Calculations on Cd₂Ag₃LiGe₂Se₆Te₂ (space group P1, #1) with HSE yield an average volume per atom of 27.5 Å3/atom.
Calculations on MnPd3Ga2 (space group P4/mmm) with PET-OMat-S (machine-learned potential) yield an elastic modulus C44 of 43.00 GPa and a polycrystalline Poisson's ratio ν (Hill average) of 0.418.
With HSE, we obtain for MoTi₃C₃N (space group R3m, #160) a density of states within about 0.2 eV of the Fermi energy of 0.288 states/eV per atom.
Calculations on a (110) film of intermetallic ScPt₂In (≈7-Å-thick layer) with optB86b-vdW yield a density of states within about 0.2 eV of the Fermi energy of 0.366 states/eV per atom.
With HSE12s, we obtain for the (110) surface of VRh3Ga2 (space group P4/mmm) (6.0 Å film) a density of states within about 0.2 eV of the Fermi energy of 0.470 states/eV per atom.
With GGA-PBEsol, we obtain for a neutral oxygen monovacancy in calcium lanthanum oxide CaLa₂O₄ (space group Fd-3m, #227) (28-atom supercell, elemental reference states) an E_f of 6.43 eV.
With r²SCAN, we obtain for intermetallic MnCo (space group Pmma, #51) a density of states within about 0.4 eV of the Fermi energy of 1.004 states/eV per atom.
Calculations on the (110) surface plane of intermetallic Hf₅ZrCo₄ (space group P4/mmm, #123) (film thickness 6.7 Å) with GGA-PBEsol yield a surface energy γ of 1.85 J/m².
Calculations on Ra₂AsI (space group R-3m, #166) with r2SCAN+D3(BJ)-ATM yield a formation enthalpy of -1.73 eV atom⁻¹.
Calculations on intermetallic BaSc₂Ni₉ (space group R-3m, #166) with GGA-PBEsol yield a formation enthalpy of -0.24 eV atom⁻¹.
With HSE, we obtain for gold replacing palladium (site 3 of 3) in Pd₄Sr₂Ge₃Si (space group P-4m2, #115) (1 out of 16) a density of states within about 0.4 eV of the Fermi energy of 0.393 states/eV per atom.
With HSE, we obtain for intermetallic CsLiTlBi (space group R3m, #160) a calculated largest spacing between adjacent energy levels near the Fermi level of 0.668 eV and a calculated occupied-unoccupied gap of 0.668 eV.
Calculations on a neutral potassium antisite on the sodium site in potassium sodium sulfide KNaS (space group P4/nmm, #129) (supercell size: 24 atoms) with HSE yield a calculated largest spacing between adjacent energy levels near the Fermi level of 3.602 eV and a calculated occupied-unoccupied gap of 3.602 eV.
Calculations on a neutral aluminum monovacancy (site 3 of 3) in gallium aluminum arsenide GaAlAs₂ (space group P3m1, #156) (supercell size: 36 atoms) with GGA-PBEsol (remark: doubtful) yield a calculated largest spacing between adjacent energy levels near the Fermi level of 0.409 eV.
With r2SCAN+SOC, we obtain for the (100) surface plane of LaCN₂F (space group Cmcm, #63) (film thickness 7.7 Å) a calculated VBM–CBM gap of 3.57 eV.
Calculations on the (100) surface of InAu3Sn (space group Pmmn) (5.5 Å film) with BLYP (remark: doubtful) yield a work function φ of 4.05 eV.
Calculations on a (101) film of Ca2ScPd3 (about 10 Å thick (on the ordered crystal's own axes), with La for the outermost Ca) with DFT-LDA yield a work function φ of 3.31 eV.
Calculations on BaCoF6 (space group R-3m) with MACE-MPA-0 (machine-learned potential) yield an elastic modulus C44 of 19.34 GPa, a polycrystalline Poisson's ratio ν (Hill average) of 0.322, an isotropic aggregate VP of 3.869 km/s, a polycrystalline transverse sound velocity of 1.983 km/s and a Debye temperature (elastic) of 266.8 K.
Calculations on Ga₄P₃Bi (space group P-43m, #215) with DFT-LDA yield an average volume per atom of 22.4 Å3/atom.
Calculations on the strontium bismuth iodide Sr₂BiI (space group R-3m, #166) with HSE yield a calculated VBM–CBM gap of 1.60 eV.
Calculations on selenium replacing sulfur (site 1 of 2) in Ga₃In₃S₂Te₄ (space group Cm, #8) (1 out of 6) with MS-PBEl (remark: doubtful: it includes the strain energy of another functional's geometry) yield an energy of substitution of -0.09 eV.
Calculations on a (100) film of intermetallic Ru₅Rh (film thickness ca. 12 Å, Miller–Bravais indices {10-11} in the hexagonal parent, Co substitution at the outermost Ru positions) with r²SCAN (remark: doubtful) yield a work function φ of 4.86 eV.
With SCAN+rVV10, we obtain for a neutral sulfur monovacancy (site 2 of 3) in Ga₇InSe₅S₃ (space group P3m1, #156) (48-atom supercell, elemental reference states) (remark: doubtful: it includes the strain energy of another functional's geometry) an E_f of 2.22 eV.
Calculations on the (010) surface plane of In₂Rb₂As₂O (space group C2/m, #12) (film thickness 8.6 Å) with MACE-MPA-0 (machine-learned potential) yield a surface energy γ of 0.40 J/m².